Computed values

crystal  symmetry  case  functional  result
ordered Cd₀.₂₅Zn₀.₇₅O  Pm, No. 6  -  DFT (PBEsol)  cell parameter a 5.356 Å; lattice constant b 3.292 Å; lattice parameter c 5.787 Å; ρ 6.064 g/cc; average nearest-neighbor distance ⟨dNN⟩ 1.987 Å; conventional-cell β 90.46 degrees
Li4CaN2  I41/amd  +2.4% biaxial strain in the (001) plane  DFT (PBEsol)  cell parameter a 3.828 Å; lattice parameter c 25.03 Å; ρ 1.736 g/cc; average nearest-neighbor distance ⟨dNN⟩ 2.036 Å; shortest Li–neighbor distance in the first coordination shell 1.914 Å; maximum first-shell Li–neighbour separation r_max 2.172 Å